Within r2SCAN+rVV10 with HSE06 band edges, the cubic BaO(100)/orthorhombic GeS(001) heterojunction is found to have a VBM of the film relative to the substrate of 0.499 eV and a CBM of the film relative to the substrate of 2.04 eV.
Within r2SCAN+rVV10 with HSE06 band edges, the tetragonal ScVO₄(100)/tetragonal SnO₂(110) heterojunction is found to have a VBM of the film relative to the substrate of -0.151 eV and a CBM of the film relative to the substrate of 1.14 eV.
Within r2SCAN+rVV10 with HSE06 band edges, F-43m GaP(110) on I4/m Ga2Te5(101) is found to have a VBM of the film relative to the substrate of -0.157 eV and a CBM of the film relative to the substrate of 0.560 eV.
Within r2SCAN+rVV10 with HSE06 band edges, the rhombohedral CdCl₂(0001)/trigonal AgScSe₂(0001) heterojunction, fit 2 is found to have a VBM of the film relative to the substrate of -4.67 eV and a CBM of the film relative to the substrate of -1.16 eV.
Within r2SCAN+rVV10 with HSE06 band edges, the SiC(110) [F4̄3m]/cubic GaN(110) heterojunction is found to have a VBM of the film relative to the substrate of 0.634 eV and a CBM of the film relative to the substrate of -0.147 eV. Experimentally, the interface of GaN with SiC has a valence band offset of 0.48 eV (in size, (0001) face, type II, capacitance-voltage). Experimentally, the interface of SiC with GaN has a conduction band offset of 0.62 eV (in size, on 6H-SiC, type-II).
Within r2SCAN+rVV10 with HSE06 band edges, the orthorhombic InGaN₂(100) [wurtzite (11-20)]/cubic CsF(110) heterojunction is found to have a VBM of the film relative to the substrate of 3.90 eV and a CBM of the film relative to the substrate of -1.85 eV.
P63mc ZnO(11-20) on Pca21 ZrO2(210) was studied in r2SCAN+rVV10 with HSE06 band edges, where its VBM of the film relative to the substrate equals 0.666 eV and its CBM of the film relative to the substrate equals -2.31 eV.
Within r2SCAN+rVV10 with HSE06 band edges, the cubic ZnSe(100)/spinel MgIn₂S₄(100) heterojunction is found to have a VBM of the film relative to the substrate of 0.733 eV and a CBM of the film relative to the substrate of 0.348 eV.
Within r2SCAN+rVV10 with HSE06 band edges, the cubic BaSnO₃(110)/cubic CuI(110) heterojunction is found to have a VBM of the film relative to the substrate of -2.27 eV and a CBM of the film relative to the substrate of -2.24 eV.
the TiO₂(112) [I4₁/amd]/tetragonal ZrO₂(100) heterojunction, fit 2 was studied in r2SCAN+rVV10 with HSE06 band edges, where its VBM of the film relative to the substrate equals -0.0983 eV and its CBM of the film relative to the substrate equals -2.20 eV.
the cubic Ge(110)/cubic Si(110) heterojunction, fit 3 was studied in r2SCAN+rVV10 with HSE06 band edges, where its VBM of the film relative to the substrate equals 0.919 eV and its CBM of the film relative to the substrate equals 0.475 eV. In the lab, the interface of Si with Ge shows a valence band offset of 0.4 eV (in size, polycrystalline Ge film on n-type and p-type Si) and a conduction band offset of 0.26 eV (in size, capacitance-voltage).
Within r2SCAN+rVV10 with HSE06 band edges, the rock-salt KF(100)/rhombohedral NaLuS₂(101̄4) heterojunction is found to have a VBM of the film relative to the substrate of -4.43 eV and a CBM of the film relative to the substrate of 0.721 eV.
the cubic KBr(110)/rhombohedral RbLaO₂(101̄4) heterojunction was studied in r2SCAN+rVV10 with HSE06 band edges, where its VBM of the film relative to the substrate equals -1.31 eV and its CBM of the film relative to the substrate equals -0.543 eV.
the tetragonal SnO₂(101)/SiO₂(101) [P4₁2₁2] heterojunction, fit 3 was studied in r2SCAN+rVV10 with HSE06 band edges, where its VBM of the film relative to the substrate equals 0.396 eV and its CBM of the film relative to the substrate equals -4.31 eV.
Within r2SCAN+rVV10 with HSE06 band edges, the cubic AlP(110)/orthorhombic NdGaO₃(100) heterojunction (remark: 4f levels left out) is found to have a VBM of the film relative to the substrate of 3.25 eV and a CBM of the film relative to the substrate of -0.156 eV.
P42/mnm SnO2(100) on F-43m ZnSe(110) was studied in r2SCAN+rVV10 with HSE06 band edges, where its VBM of the film relative to the substrate equals -2.29 eV and its CBM of the film relative to the substrate equals -1.78 eV.
the cubic AgBr(110)/tetragonal SrAu₂O₄(110) heterojunction was studied in r2SCAN+rVV10 with HSE06 band edges, where its VBM of the film relative to the substrate equals 0.700 eV and its CBM of the film relative to the substrate equals -0.484 eV.
the rock-salt MgO(100)/monoclinic Ag₂SiS₃(001) heterojunction was studied in r2SCAN+rVV10 with HSE06 band edges, where its VBM of the film relative to the substrate equals -1.00 eV and its CBM of the film relative to the substrate equals 3.18 eV.
Fm-3m ScN(100) on Ia-3 Sc2O3(100) was studied in r2SCAN+rVV10 with HSE06 band edges, where its VBM of the film relative to the substrate equals 2.03 eV and its CBM of the film relative to the substrate equals -2.73 eV.
Within r2SCAN+rVV10 with HSE06 band edges, the cubic SrTe(100)/tetragonal Sr₃SiO₅(101) heterojunction is found to have a VBM of the film relative to the substrate of 2.03 eV and a CBM of the film relative to the substrate of -1.38 eV.
Fm-3m LiCl(100) on P4/mmm K2PdCl4(001) was studied in r2SCAN+rVV10 with HSE06 band edges, where its VBM of the film relative to the substrate equals -2.64 eV and its CBM of the film relative to the substrate equals 2.21 eV.
the cubic BaSnO₃(100)/cubic RuS₂(100) heterojunction was studied in r2SCAN+rVV10 with HSE06 band edges, where its VBM of the film relative to the substrate equals -0.461 eV and its CBM of the film relative to the substrate equals 0.375 eV.
Within r2SCAN+rVV10 with HSE06 band edges, the orthorhombic BaCO₃(101)/tetragonal Sr₂TiO₄(001) heterojunction is found to have a VBM of the film relative to the substrate of -1.35 eV and a CBM of the film relative to the substrate of 1.38 eV.
Within r2SCAN+rVV10 with HSE06 band edges, the cubic SrTiO₃(110)/tetragonal CuAlS₂(101) heterojunction is found to have a VBM of the film relative to the substrate of -2.33 eV and a CBM of the film relative to the substrate of -2.13 eV.